DFT results

## Al₂Ga₄N₅P (P3m1), neutral point defect V_N (site 3 of 5), 36-atom cell, μi = μi(pure element)
r2SCAN results
formation energy: 3.53 eV

## Al₅Co₂ (P6₃/mmc), neutral point defect Coᵢ, 28-atom simulation cell, Co-rich chemical potentials
AM05 results
remark: doubtful: it includes the strain energy of another functional's geometry
formation energy: 0.60 eV

## GeSe2, neutral Ge vacancy in a sheet, 36-atom cell, Ge-rich
PBE results
formation energy: 3.16 eV

## Mg₄P₂Se (P4/mmm), neutral point defect Seᵢ, 28-atom cell, μi = μi(pure element)
rSCAN results
remark: doubtful: it includes the strain energy of another functional's geometry
formation energy: -3.12 eV

## B32 GaLi, neutral point defect V_Li, 32-atom simulation cell, Li-rich chemical potentials
rev-vdW-DF2 results
remark: doubtful: it includes the strain energy of another functional's geometry
formation energy: -0.29 eV

## cubic Laves phase Al₂Lu (Fd3̄m), neutral point defect V_Lu, 24-atom simulation cell, Al-rich chemical potentials
MACE-MPA-0 (machine-learned potential) results
formation energy: 0.77 eV

## GeSb₂Se₂Te₂ (R3m), neutral point defect V_Te (next to 3 Sb), 28-atom cell, μi = μi(pure element)
PET-OMat-S (machine-learned potential) results
remark: doubtful: it includes the strain energy of another functional's geometry
formation energy: 1.40 eV

## Ba₂O₆TiZr (Fm3̄m), neutral point defect Oᵢ, 30-atom cell, μi = μi(pure element)
SevenNet-l3i5 (machine-learned potential) results
formation energy: 1.57 eV

## Hf₂S₂SeTe (P3m1), neutral point defect Teᵢ, 24-atom cell, μi = μi(pure element)
PET-OMAD-S (machine-learned potential) results
remark: doubtful: it includes the strain energy of another functional's geometry
formation energy: 2.23 eV

## bismuth oxysulphide (Fmmm), neutral point defect V_O, 25-atom cell, μi = μi(pure element)
r2SCAN results
remark: doubtful: the cell isn't fully relaxed
formation energy: 3.69 eV

## strontium titanium oxide (Pm), neutral point defect Oᵢ, 30-atom cell, μi = μi(pure element)
MACE-MPA-0 (machine-learned potential) results
formation energy: 1.45 eV

## LiPt3CdZn3 (P-4m2), neutral Zn vacancy (next to 2 Cd, 2 Li, 6 Pt and 2 Zn), 32-atom cell, from the pure elements
PBEsol results
formation energy: 1.78 eV

## CdMg₅O₆ (C2/m), neutral point defect V_Mg (site 2 of 3), 24-atom cell, μi = μi(pure element)
PBEsol results
formation energy: 7.79 eV

## InN₂Y (P4/mmm), neutral point defect Inᵢ, 32-atom cell, μi = μi(pure element)
PBEsol results
remark: doubtful
formation energy: 6.09 eV

## AlCl₆Cs₂Na (Fm3̄m), neutral point defect Hᵢ, 30-atom cell, μi = μi(pure element)
PBE+D3(BJ) results
remark: doubtful: it includes the strain energy of another functional's geometry
formation energy: 2.40 eV

## Al₃As₃Ga₂Sb₂ (P1), neutral point defect Al_Ga (next to 4 As), 30-atom cell, μi = μi(pure element)
SevenNet-l3i5 (machine-learned potential) results
formation energy: -0.28 eV

## Al₁₀MnTa (P312), neutral point defect V_Al (site 2 of 5), 36-atom cell, μi = μi(pure element)
SevenNet-0 (machine-learned potential) results
formation energy: 0.88 eV

## aluminium phosphide (Imm2), neutral point defect Cuᵢ, (110) biaxial strain ε = +0.8%, 32-atom cell, Al-rich limit
PBE results
formation energy: 1.84 eV

## MoSSe (Pnma), neutral point defect Se_S, 24-atom cell, μi = μi(pure element)
rVV10 results
formation energy: 0.58 eV

## yttrium orthoniobate (P2/c), neutral point defect Hᵢ, 24-atom cell, μi = μi(pure element)
revPBE results
remark: doubtful: it includes the strain energy of another functional's geometry
formation energy: 2.04 eV

## CsF₆Pb₂Tl (R3), neutral point defect V_Pb (site 2 of 2), 30-atom cell, μi = μi(pure element)
PET-MAD-S 1.6 (machine-learned potential) results
formation energy: 4.08 eV

## half-Heusler PtSbSc, neutral point defect V_Pt, 24-atom cell, μi = μi(pure element)
rev-vdW-DF2 results
remark: doubtful: it includes the strain energy of another functional's geometry
formation energy: 2.20 eV

## nickel diarsenide (P1̄), neutral point defect Liᵢ, 30-atom simulation cell, Ni-rich chemical potentials
PBE results
remark: doubtful: it includes the strain energy of another functional's geometry
formation energy: -0.11 eV

## O₆RbW₂ (Fm3̄m), neutral point defect V_Rb, 36-atom cell, μi = μi(pure element)
PET-MAD-S 1.6 (machine-learned potential) results
formation energy: 2.01 eV

## beta-BaZn2As2 (I4/mmm), neutral As-on-Zn antisite, 25-atom cell, from the pure elements
PBEsol results
formation energy: 1.99 eV

## AlGa₂N₃ (Cm), neutral point defect V_N (site 6 of 6), 36-atom cell, μi = μi(pure element)
r2SCAN results
formation energy: 5.28 eV

## R8 elemental silicon (R3̄), neutral point defect V_Si (site 1 of 2), (0001) biaxial strain ε = -1%, 32-atom cell, relative to the pure elements
PET-OMat-S (machine-learned potential) results
formation energy: 2.06 eV

## γ-molybdenum monocarbide (P6̄m2), neutral point defect Bᵢ, 36-atom cell, μi = μi(pure element)
PET-OMat-S (machine-learned potential) results
formation energy: 1.10 eV

## SnSi5C6 (P3m1), neutral H interstitial, 48-atom cell, from the pure elements
r2SCAN results
remark: doubtful: it includes the strain energy of another functional's geometry
formation energy: 2.43 eV

## lanthanum copper oxytelluride (P4/nmm), neutral point defect V_Cu, 32-atom cell, μi = μi(pure element)
SevenNet-0 (machine-learned potential) results
formation energy: -0.16 eV

## Cd₂MgO₆Zn₃ (Cm), neutral point defect V_O (site 1 of 6), 36-atom cell, μi = μi(pure element)
MACE-MPA-0 (machine-learned potential) results
formation energy: 2.85 eV

## hcp ruthenium metal (P6₃/mmc), neutral point defect Ruᵢ, 36-atom cell, μi = μi(pure element)
EAM (force field) results
formation energy: 5.91 eV